Computed values

TiCo₂Al₃ (P4/mmm, No. 123), neutral Ti_Co center, cell size N_atoms = 24
functional: HSEsol
electronic density of states near the Fermi level (within about 0.4 eV): 0.397 states/eV per atom

In4AlN2As3 (Cm)
functional: HSE06
electronic density of states near the Fermi level (within about 0.4 eV): 0.081 states/eV per atom